DFT results

LDA run on TlSbF6 in R-3, rhombohedral (remark: doubtful: it includes the strain energy of another functional's geometry) finished: formation energy per atom = -2.4 eV/atom